Calculated properties

Formula	Theory	Elastic constant C44 [GPa]	Poisson's ratio (Hill average)	Longitudinal speed of sound in a polycrystal [km/s]	Transverse speed of sound in a polycrystal [km/s]	Elastic Debye temperature [K]	experimental value
chalcopyrite CuGaS2	DFT (PBEsol)	52.43	0.310	5.553	2.913	368.1	Debye temperature 356 K (T to 0 K limit)